{"formula": "BaSrTa2O6", "sg": "P4/mmm", "case": "Cl substituting for O (site 1 of 3), 1 in 24", "xc": "r²SCAN+D3(BJ)", "substitution energy [eV]": 5.24}
{"formula": "In2PN", "sg": "P3m1", "case": "Ga substituting for In (next to 3 N and 1 P), 1 in 18", "xc": "PET-MAD-S 1.6 (machine-learned potential)", "substitution energy [eV]": 0.25}
{"formula": "LaMg4Si3", "sg": "#123", "case": "point defect Ge_Si (8-fold site), 1/12 substitution", "xc": "PBE+D3(BJ)", "remark": "doubtful: it includes the strain energy of another functional's geometry", "substitution energy [eV]": -0.44}
{"formula": "TaAsCl", "sg": "#187", "case": "point defect Se_Cl, 1/8 substitution", "xc": "PBE+D3(BJ)", "substitution energy [eV]": -0.17}
{"formula": "CdZnS2", "sg": "#160", "case": "point defect Au_Zn, 1/7 substitution", "xc": "PET-OMat-S (machine-learned potential)", "substitution energy [eV]": 2.20}
{"formula": "Cd2SSe", "sg": "#115", "case": "point defect I_S, doped at 1 in 8, biaxially strained by +3% in the (001) plane", "xc": "DFT (PBE)", "remark": "doubtful: it includes the strain energy of another functional's geometry", "substitution energy [eV]": 0.67}
{"formula": "Ti4Sb3", "sg": "I-43d", "case": "Ga substituting for Sb, 1 in 12", "xc": "PET-OMat-S (machine-learned potential)", "substitution energy [eV]": 0.21}
{"formula": "Ta4NbN5", "sg": "P-6m2", "case": "Zr substituting for Nb, 1 in 4", "xc": "DFT (PBE)", "remark": "doubtful: it includes the strain energy of another functional's geometry", "substitution energy [eV]": -0.49}